Simulation summary

## cubic indium phosphide (InP) (F-43m), 1/6[11-2](111) slip, glide-set plane, p-type with a carrier density of 2×10²⁰ cm^-3
HSE06 on r2SCAN geometries results
remark: not checked against measurements
unstable SFE with out-of-plane relaxation only: 1055 mJ/m²
generalized stacking fault energy (GSFE) at the end of the slip path, relaxed only normal to the fault plane: 16.4 mJ/m²

## CF2 adsorbed on hydroxylated wurtzite ZnO(0001), with 5.6 bridging OH per nm², coverage 0.92 per nm², intact
ωB97M-V//r2SCAN+rVV10 results
remark: not checked against measurements; the slab has an unscreened polarization field; at best metastable, as a reacted form is lower in r2SCAN+rVV10; a bond of the surface opens
binding energy to the surface (negative if bound): -2.25 eV

## the reaction 1.321 NbSi2(s) + NbI5(g) → 0.4643 Nb5Si3(s) + 5/4 SiI4(g)
RPBE//rev-vdW-DF2 results
remark: this method missed its lab check, putting depositions too far uphill
electronic reaction energy ΔEr: -0.25 eV
reaction free energy at 200 °C with each gas at 1 bar: -0.42 eV
reaction free energy at 300 °C with each gas at 1 bar: -0.45 eV
reaction free energy at 400 °C with each gas at 1 bar: -0.48 eV

## gaseous tetrahydrofuran (THF), C atom (bonded to 2 H and 2 C; one of 2 alike), molecule in vacuo
PBEsol ΔSCF on r2SCAN+rVV10 geometries results
C 1s binding energy (referenced to the vacuum level, calibrated to one measured line): 290.89 eV
C 1s CLS relative to C coordinated to 4 H in an isolated CH4 molecule: 0.05 eV

## the gas-phase dissociative ionization e⁻ + Zr(SH)3 → Zr(SH)2 + SH⁺ + 2 e⁻
r2SCAN-D4//ωB97X-D3(BJ) results
remark: not checked against measurements; a ground state's spin is unsure
reaction threshold energy from thermochemistry at 0 K: 14.32 eV

## rearranged form of hydroxylated hexagonal La2O3(0001), with OH, after replacing 0.8 OH per nm² by Br, reaction OH(surface) + HBr(g) → Br(surface) + H2O(g), 1.20 nm² cell
HSE06//r2SCAN+rVV10 results
remark: not checked against measurements
average reaction energy from zero to this coverage: -1.58 eV

## amorphous InGaZnO4 of low density (5.53 g/cm³), O atom (bonded to 2 Ga and 1 Zn at 1.87 to 1.97 Å), defect-free, quenched sample 3
HSE06 on r2SCAN geometries results
remark: such values missed their lab check; a learned potential made the glass
¹⁷O quadrupole coupling constant (C_Q): 4.94 MHz

## NaCl-type AlN with Sc substituting 29.2% of the cations, cell and ions relaxed to zero stress, single Al34Sc14N48 SQS cell
DFT (r2SCAN) results
a-axis lattice parameter: 4.196 Å

## perovskite polymorph of BaTiO3, film orientation: (001), in-plane lattice: clamped to SrVO3, space group: P4mm, axes: pseudocubic with a ≤ b
r2SCAN+rVV10 results
remark: not checked against measurements
cell length a: 3.818 Å
b: 3.818 Å
lattice constant c: 4.382 Å
volume per f.u.: 63.89 Å^3
average inter-octahedral bond angle at the shared anions: 168.8 °

## one Hf-for-Si substitution 4.4 Å deep in tetragonal WSi2(112) with Si termination
rev-vdW-DF2 results
height of Hf relative to the top atomic plane of the clean surface: -3.97 Å
off-site displacement of Hf: 0.44 Å
minimum Hf–W interatomic distance: 2.60 Å
minimum Hf–Si interatomic distance: 2.67 Å
Bader effective charge of Hf: 1.21 e
Δr_max (host atoms): 0.47 Å

## orthorhombic Ru2Si (Pnma), Si interstitial
RPBE + transition-state theory with r2SCAN vibrations results
remark: the same calculation in r2SCAN missed its lab check on diffusion in compounds; a lower path may exist
log10 of the defect diffusion coefficient along the a axis in cm²/s at 300 °C: -9.9

## NEt3 adsorbed on Si(100)-(2×1), with one H on each dimer atom, molecularly adsorbed at 0.85 per nm²
ωB97M-V//r2SCAN+rVV10 results
remark: not checked against measurements
binding energy to the surface (negative if bound): -0.48 eV

## homogeneous gas reaction in which Pt(CH2CHCH2)2 oxidatively adds Si2H6 to afford Pt(CH2CHCH2)2(SiH3)2
transition-state theory with Eckart tunneling on r2SCAN-D4//ωB97X-D3(BJ) results
remark: the same calculation in ωB97M-V missed its lab check on rates; may be far slower at low pressure
log10 of the high-pressure-limit rate constant (cm³ molecule⁻¹ s⁻¹) at 100 °C: -20.4
log10 of the high-pressure-limit rate constant (cm³ molecule⁻¹ s⁻¹) at 200 °C: -19.2
log10 of the high-pressure-limit rate constant (cm³ molecule⁻¹ s⁻¹) at 300 °C: -18.4
log10 of the high-pressure-limit rate constant (cm³ molecule⁻¹ s⁻¹) at 400 °C: -17.8

## MoOBr4 adsorbed on the Mo(321) surface
detailed balance with unit sticking on RPBE//rev-vdW-DF2 results
remark: the same calculation in rev-vdW-DF2 missed its lab check on binding energies; some starts fell apart, so it may be short-lived
desorption rate constant at 200 °C, log10(k/s⁻¹): -29.2
desorption rate constant at 300 °C, log10(k/s⁻¹): -21.1
desorption rate constant at 400 °C, log10(k/s⁻¹): -15.4

## adsorbate-free Ru (0001) facet, O atom (bonded to C, and to 3 Ru of the surface) of intact adsorbed acetone, 0.99 nm⁻² coverage
r2SCAN ΔSCF on r2SCAN+rVV10 geometries results
remark: not checked against measurements
core-level O 1s binding-energy shift (relative to O bonded to C in gaseous acetone, after adding the adsorbate-free surface's work function): -1.19 eV
initial-state part of the O 1s shift (relative to O bonded to C in gaseous acetone, after adding the adsorbate-free surface's work function): 3.12 eV
final-state (screening) part of the O 1s shift (relative to O bonded to C in gaseous acetone, after adding the adsorbate-free surface's work function): -4.31 eV

## Y-doped layered hexagonal AlN (4.17% of cation sites, layers held flat), cell and ions relaxed to zero stress, single Al46Y2N48 SQS cell
DFT (LDA) results
remark: not checked against measurements
ΔE vs. wurtzite (B4): 181.6 meV per formula unit

## gas-phase dissociative ionization e⁻ + YMe2 → YMe⁺ + CH3 + 2 e⁻
ωB97M-V//ωB97X-D3(BJ) results
remark: not checked against measurements
reaction threshold energy from thermochemistry at 0 K: 8.50 eV

## gaseous SiF3(Me-amd), name: (N,N'-dimethylacetamidinato)trifluorosilane
PBE0-D3(BJ)//ωB97X-D3(BJ) results
remark: not checked against measurements
ionization energy without geometry relaxation: 8.74 eV
adiabatic ionisation energy: 8.36 eV

## 90° head-to-tail DW on (101) in o-Hf0.75Zr0.25O2 (Pca2_1), a twin that exchanges a and c, by the operation (c,-b,a), cations ordered with one Zr in each 12-atom cell
r2SCAN+rVV10 results
average length of the bonds formed by Zr within a ferroelectric domain: 2.158 Å
average length of the bonds formed by Hf within a ferroelectric domain: 2.143 Å
mean bond distance around Hf atoms at the domain wall: 2.150 Å
mean bond distance around Zr atoms at the domain wall: 2.155 Å
mean zirconium bond length at the transition state of the moving domain wall: 2.164 Å
mean hafnium bond length at the transition state of the moving domain wall: 2.141 Å

## O3 adsorbed on OH-terminated 4H-SiC(0001), with one OH on each top Si atom, molecularly adsorbed at 1.02 per nm²
HSE06-D3//r2SCAN+rVV10 results
remark: not checked against measurements; the gap nearly closes, so it's sensitive to the cell and method; an idealized termination
binding energy to the surface (negative if bound): -0.12 eV

## beta-silicon nitride (P6_3/m), Pt interstitial defect, spin-1/2 center with charge +1 and approximate inversion symmetry (Ci)
PBEsol on HSE06 geometries results
net spin magnetization summed over all N sites: 0.36 electrons
net spin magnetization summed over all Pt sites: 0.62 electrons
net spin magnetization summed over all Si sites: 0.02 electrons

## a free-standing (011) film of 8 cation layers cut from polar orthorhombic (Pca21) ZrO2, polar axis c, at +1.5% biaxial strain, with 1 × (OH⁻ added on the positive face and H⁺ added on the negative face) per 39 Å² cell
r2SCAN on r2SCAN+rVV10 geometries results
remark: not checked against measurements; rough, as the bare film leaves this phase
E(products) − E(reactants) per pair of charges put on the faces when the bare slab takes up H2O: -0.844 eV

## isolated neutral Zr–Au atom pair, lowest state identified, atoms colliding head-on, vs. initial relative kinetic energy
scalar-relativistic MP2 results
remark: not checked against measurements
r_min at 1 eV: 1.933 Å
r_min at 3 eV: 1.848 Å
r_min at 10 eV: 1.675 Å
r_min at 30 eV: 1.460 Å
r_min at 100 eV: 1.198 Å
r_min at 300 eV: 0.965 Å

## amorphous In-Ga-Zn oxide (In:Ga:Zn = 1:2:1), O atom (neighbours Ga at 1.91 Å (which has 3 O), In at 2.16 Å (6 O), In at 2.26 Å (5 O); 2.95 Å from the defect) at an O vacancy (charge +1; the missing O was bonded to 1 In, 2 Ga and 1 Zn; nearest metals Ga at 1.8 Å, In at 1.9 Å, Ga at 2.5 Å, Zn at 2.6 Å and Ga at 3.8 Å)
LAK on r2SCAN geometries results
remark: not checked against measurements; a learned potential made the glass; this form is never the stable one in HSE06
Fermi contact coupling A_iso of ¹⁷O: -56.4 MHz
principal ¹⁷O hyperfine coupling constant of smallest magnitude: -42.9 MHz
intermediate-magnitude principal component of the oxygen-17 hyperfine interaction: -43.3 MHz
¹⁷O hyperfine tensor eigenvalue of greatest magnitude: -83.0 MHz

## zinc-blende GaAs (F-43m), F on As's site, in its lowest form at each charge
DFT (r2SCAN) results
relaxation volume for q = +2, EF at the VBM: 8.7 Å^3
relaxation volume at charge +2, Fermi level at the bottom of the conduction band: 44.2 Å^3
minimum dE_f/dε over defect orientations for biaxial tensile strain in the (001) plane, q = +2, EF at the VBM: -66 meV/%
maximum dE_f/dε over defect orientations for biaxial tensile strain in the (001) plane, q = +2, EF at the VBM: -4 meV/%
strain derivative of the defect formation energy for uniaxial stress along [110] (tensile strain positive), charge state +2, EF at the VBM, minimum over defect orientations: -43 meV/%
maximum strain derivative of the defect formation energy over orientations, uniaxial tension along [110], charge state +2, Fermi level at the VBM: 40 meV/%

## bare W(110), reaction Mo(cht)(CO)3 → Mo(cht)(CO)2* + CO* (Mo(cht)(CO)3 = tricarbonyl(cycloheptatriene)molybdenum), 1.13 nm² cell, gas at 10 Pa
transition-state theory on rev-vdW-DF2//r2SCAN+rVV10 results
remark: this method missed its lab check on sticking probabilities; the adsorbed molecule has a nearly broken bond; with estimated vibrations
log10 of the rate constant from the adsorbed state in s⁻¹ at 250 °C: 8.1

## clean (110)-oriented InP surface, reaction Be (adatom) + In (top layer) → Be (top layer) + In (adatom) (an adatom's exchange into the top layer), periodic surface cell, 1.47 nm²
transition-state theory on ωB97M-V//r2SCAN+rVV10 results
remark: not checked against measurements
log10 k (k in s⁻¹) at 400 °C: 8.5
log10 k (k in s⁻¹) at 550 °C: 9.3
log10 k (k in s⁻¹) at 700 °C: 9.8

## hydroxylated anatase TiO2(001) surface with a terminal OH density of 4.7 nm⁻², reaction OH* + aniline → NHPh* + H2O (surface group's replacement), periodic surface cell, 1.28 nm²
transition-state theory on rev-vdW-DF2//r2SCAN+rVV10 results
remark: not checked against measurements; the barrier may be largely the molecule's release from another site; the products lie above the transition state
log10 of the rate constant in s⁻¹ from the adsorbed state at 100 °C: -1.1
log10 of the rate constant in s⁻¹ from the adsorbed state at 200 °C: 1.9
log10 of the rate constant in s⁻¹ from the adsorbed state at 300 °C: 3.8
log10 of the rate constant in s⁻¹ from the adsorbed state at 400 °C: 5.2

## amorphous mixed oxide of indium, gallium and zinc in the atomic proportions 2:3:1, Ga atom (neighbours O at 1.81, 1.81, 1.83 and 1.94 Å; nearest metal Zn at 2.79 Å; 2.73 Å from the defect) at an O vacancy (charge +2; the missing O was bonded to 2 Ga and 1 Zn; nearest metals Zn at 1.6 Å, Ga at 2.4 Å, Ga at 2.7 Å, Zn at 3.5 Å and Ga at 3.5 Å)
HSE06 on r2SCAN geometries results
remark: such values missed their lab check; a learned potential made the glass
nuclear quadrupole coupling constant C_Q of ⁷¹Ga: 25.7 MHz
η (EFG): 0.56

## Ta(NH)I4* → TaI4* + NH* on TaN(10-11) (ε phase, N-term.)
optB88-vdW//rev-vdW-DF2 results
remark: the same calculation in rev-vdW-DF2 missed its lab check
Ea from the adsorbed reactant: 1.14 eV

## N dopant at the O site of amorphous Ga-Zn-O with cation ratio Ga:Zn = 2:1, in place of an O atom that was bonded to Ga at 1.83 and 1.94 Å and Zn at 2.09 Å, Fermi level at the bottom of the conduction band, with 1/2 N2 and 1/2 O2 as references
hybrid DFT (HSE06) results
remark: a learned potential made the glass; not checked against measurements, and a related check on crystals missed; one site in one model; includes a lasting rearrangement of the glass
defect formation energy E^f[X^q] for q = +1: 6.59 eV

## Ta_Al at the 180° (10-10) domain wall in wurtzite AlN, zigzag IDB*, defect charge +2 e, 1 defect/185 Å² of domain wall, wall constrained to stay flat while moving
HSE06 on r2SCAN+rVV10 geometries results
remark: not checked against measurements; uncorrected for its images' field, which can attract the wall
Ea for the wall step through the defect, easier direction: 5.055 eV
migration barrier for the domain-wall step through the defect, harder direction: 5.227 eV
overall activation energy for the domain wall to cross the defect, easier direction: 6.061 eV
overall DW propagation barrier across the defect site (harder direction): 6.061 eV